Formula  Space group  Theory  Average volume per atom [Å³ per atom]
Ni3Pt2Cu2  C2/m  r²SCAN  12.3
Zr₄GeC₃  P6₃/mmc, no. 194  r²SCAN  14.8
CoFeBrCl₄  C2/m, no. 12  r²SCAN+U+rVV10  28.6
CaCu₅In  R3̄m, no. 166  r²SCAN  15.5
ZrFeSi₂  Cmce, no. 64  r²SCAN  14.4
Ca₃Pd₄Sb₄  Immm, no. 71  r²SCAN  22.2
BaMg2Au4Zn  R-3m  r²SCAN  21.7
K₃Ca₂PdO₆  C2/m, no. 12  r²SCAN  14.7
Ag₃ReBr₈  C222, no. 21  r²SCAN+rVV10  27.9
Mg₂AgZn  Pmmm, no. 47  r²SCAN  17.7
Y₂Mg₃Cu₂  C2/m, no. 12  r²SCAN  21.8
NbVAs  Pnma, no. 62  r²SCAN  15.2
LaIrAl₁₁  C2/m, no. 12  r²SCAN  17.1
defect antifluorite Li₆CoO₄  -  r²SCAN+U  8.9
Y₃MnO₆  Cmc2₁, no. 36  r²SCAN+U  13.0
Li₅RuO₅  C2/m, no. 12  r²SCAN  9.2